Calculated properties

## Ru_Si in NiSi(111) (Ni/Si-terminated, site depth 4.9 Å), crystal axes b, a, c in order of increasing length
rev-vdW-DF2 results
height of Ru above the clean surface's top atoms: -4.49 Å
displacement of Ru from the lattice site: 0.53 Å
distance from Ru to the nearest Si: 2.44 Å
distance from Ru to the nearest Ni: 2.47 Å
Bader charge of Ru: -0.26 e
largest displacement of a host atom: 0.65 Å

## Ru_Cu defect 1.8 Å below the Cu(100) surface
rev-vdW-DF2 results
height of Ru above the clean surface's top atoms: -1.69 Å
displacement of Ru from the lattice site: 0.07 Å
distance from Ru to the nearest Cu: 2.54 Å
Bader charge of Ru: -0.20 e
largest displacement of a host atom: 0.07 Å

## Ru_Ti in Ti5Si3(0001) (Si/Ti-terminated, site depth 1.1 Å)
rev-vdW-DF2 results
height of Ru above the clean surface's top atoms: -1.28 Å
displacement of Ru from the lattice site: 0.15 Å
distance from Ru to the nearest Si: 2.45 Å
distance from Ru to the nearest Ti: 2.53 Å
Bader charge of Ru: -0.89 e
largest displacement of a host atom: 0.22 Å

## Ru_Si in CoSi(100) (Co/Si-terminated, site depth 3.0 Å)
rev-vdW-DF2 results
height of Ru above the clean surface's top atoms: -2.96 Å
displacement of Ru from the lattice site: 0.05 Å
distance from Ru to the nearest Co: 2.46 Å
distance from Ru to the nearest Si: 2.56 Å
Bader charge of Ru: -0.23 e
largest displacement of a host atom: 0.28 Å

## Ru_Rh defect 4.3 Å below the Rh(111) surface
rev-vdW-DF2 results
height of Ru above the clean surface's top atoms: -4.33 Å
displacement of Ru from the lattice site: 0.01 Å
distance from Ru to the nearest Rh: 2.66 Å
Bader charge of Ru: 0.22 e
largest displacement of a host atom: 0.02 Å

## Ru_Sc in Al3Sc(111) (Al/Sc-terminated, site depth 0.2 Å)
rev-vdW-DF2 results
height of Ru above the clean surface's top atoms: -0.66 Å
displacement of Ru from the lattice site: 0.42 Å
distance from Ru to the nearest Al: 2.53 Å
Bader charge of Ru: -2.22 e
largest displacement of a host atom: 0.11 Å